Simulation summary

## AgF2 (I4/mcm), (100) surface, 8.3 Å film
HISS+SOC results
electron affinity: 7.5 eV

## tetragonal Pt₂AuCuPd₄ (#139)
DFT-LDA results
remark: doubtful: it includes the strain energy of another functional's geometry
energy of mixing from Pt2AuCu5 and Pt2AuPd5 in the I4/mmm structure: -0.380 meV/atom